DFT results

[r2SCAN+SOC + Boltzmann transport with a constant mean free path] Ta2Te3 [C2/m, monoclinic], r2SCAN-relaxed structure, b < c < a (remark: the same calculation in r2SCAN missed its lab check; without dispersion, so weakly bound layers or chains may lie too far apart; so anisotropic that a polycrystal's value can lie far from the mean): directionally averaged low-field Hall coefficient R0 at T = 295 K = -15.9 ×10⁻¹⁰ m³/C
[HSE06-D3//r2SCAN+rVV10] SiPh(OMe)3 adsorbed on amorphous SiO2 with 4.1 OH per nm², coverage 0.69 per nm², intact (remark: the same calculation in r2SCAN+rVV10 missed its lab check; one small patch, and a learned potential made the glass; the surface is metastable, as it has a lower form): electronic adsorption energy ΔE_ads, exothermic negative = -1.64 eV
[DFT (LDA)] perovskite SrTiO3 with 1 Ba for Sr in 4 formula units, (110) film at 0% biaxial strain, space group Pm, pseudocubic axes a ≤ b (remark: the same calculation in r2SCAN+rVV10 missed its lab check; for one orientation of the dopants; the cell is polar, so this may be a frozen ferroelectric's response; its symmetry isn't settled; r2SCAN+rVV10 missed a lab check of how strain shifts anatase's soft mode; omits the quantum motion that keeps real SrTiO3 non-polar): frequency of the soft mode polarized along a = 65 cm^-1, soft-mode wavenumber along b = 65 cm^-1, frequency of the soft mode polarized along c = 65 cm^-1, proportion of the ionic dielectric response along a arising from the soft phonon = 0.11, relative contribution of the soft mode to the lattice dielectric constant along b = 0.11, soft-mode fraction of the ionic dielectric constant along c = 0.87
[r2SCAN+rVV10] wurtzite Al0.67Sc0.33N alloyed with Gd at 8.33% of the cation sites, 0 GPa, one Al28Sc16Gd4N48 quasirandom supercell, spatially uniform +P to −P switching through P6_3/mmc (remark: this method missed its lab check; real films switch at far lower fields): intrinsic Ec from the steepest slope of the path (forward) = 13.9 MV/cm, intrinsic coercive field from max. dE/dP along the path, backward switching = 14.1 MV/cm